DFT results

Si(100)-(2×1) surface with all dimers doubly occupied by F (one per dimer atom), one impact of a neutral 75 eV Ar atom, normal incidence, aimed at a point 0.1 Å from the middle of the widest gap between the top atoms, trajectory passing 1.89 Å from a Si atom 1.2 Å below the top and 0.15 Å from a Si atom 2.5 Å below the top, slab at 0 K, at peak force on the projectile | PBEsol on r²SCAN geometries (remark: not checked against measurements; one trajectory, not a mean) | potential energy U, with U = 0 for the slab at rest and the projectile infinitely far away 33.91 eV
the reaction hfac* + O* → CF3C(O)CC(CF3)O* + OH* on Rh(100), hfac: hexafluoroacetylacetonate | harmonic transition-state theory on RPBE//rev-vdW-DF2 (remark: the barrier may be too low, as DFT didn't follow the whole path) | log10(kf/s⁻¹) at 200 °C, per site at unit coverages 1.2 | log10(kf/s⁻¹) at 300 °C, per site at unit coverages 3.2 | log10(kf/s⁻¹) at 400 °C, per site at unit coverages 4.6 | log10 of the reverse rate constant in s⁻¹ at 300 °C, per site at unit coverages 0.4